Task: estimate the MACE-MPA-0 (machine-learned potential) result for Hf2CrN3 (Immm, orthorhombic) (+1.5% biaxial strain parallel to (001)).
Answer: total energy per atom referenced to zero strain 5.557 meV per atom and average of the two in-plane principal stresses (tension taken as positive) 5.451 GPa